DFT results

Task: estimate the HSE06 (relaxed in HSE06) + transition-state theory with r2SCAN prefactors result for H_i in amorphous InGaZnO₄ with a low mass density of 4.75 g/cm³ (mean over sites) (remark: a learned potential made the glass; not checked against measurements).
Answer: log10 of the lowest-barrier hop's rate per second (charge +1, the proton moves to another O, at 100 °C) 3.8, log10 of the lowest-barrier hop's rate per second (charge +1, the proton moves to another O, at 250 °C) 6.2 and log10 of the lowest-barrier hop's rate per second (charge +1, the proton moves to another O, at 400 °C) 7.7